Ti3Rh (Cmcm, orthorhombic), zirconium on the titanium site (Zr_Ti) (site 1 of 2), 1 in 24
functional: hybrid DFT (HSE06)
average DOS within approximately ±0.4 eV of the Fermi level: 0.561 states/eV per atom

Ca4SnP (P4/mmm, tetragonal), indium on the tin site (In_Sn), 1 in 4
functional: r2SCAN+SOC
average DOS within approximately ±0.4 eV of the Fermi level: 0.350 states/eV per atom